1. ZnGa<sub>10</sub>Al<sub>2</sub>As<sub>2</sub>Se<sub>13</sub> [Cm]: r2SCAN meta-GGA electronic dielectric permittivity ε<sub>el</sub> (r2SCAN meta-GGA) 7.32
2. GaSiTe [R-3m]: r2SCAN meta-GGA electronic dielectric permittivity ε<sub>el</sub> (r2SCAN meta-GGA) 9.37
3. GeSiAs2 [Cm]: r2SCAN meta-GGA electronic dielectric permittivity ε<sub>el</sub> (r2SCAN meta-GGA) 9.54
4. KInTe<sub>2</sub> [I4/mcm]: r2SCAN meta-GGA electronic dielectric permittivity ε<sub>el</sub> (r2SCAN meta-GGA) 6.87
5. Zr<sub>3</sub>SnO<sub>8</sub> [Pmmm]: r2SCAN meta-GGA electronic dielectric permittivity ε<sub>el</sub> (r2SCAN meta-GGA) 4.49
6. CdIn<sub>2</sub>SnP<sub>4</sub> [I-42m]: r2SCAN meta-GGA electronic dielectric permittivity ε<sub>el</sub> (r2SCAN meta-GGA) 10.17
7. AgCuGa<sub>2</sub>Se<sub>4</sub> [I-4]: r2SCAN meta-GGA electronic dielectric permittivity ε<sub>el</sub> (r2SCAN meta-GGA) 8.95
8. Co<sub>3</sub>AlO<sub>6</sub> [Pc]: r2SCAN meta-GGA electronic dielectric permittivity ε<sub>el</sub> (r2SCAN meta-GGA) 9.18